formula  space group  theory  highest Γ phonon frequency (with NAC) [1/cm]
iron phosphorus trisulfide  C2/m, #12  revPBE  561
wolframite-type manganese tungstate  -  PBEsol+U, on the crystal relaxed again in that, with a U of 3.9 eV on Mn and 6.2 eV on W  869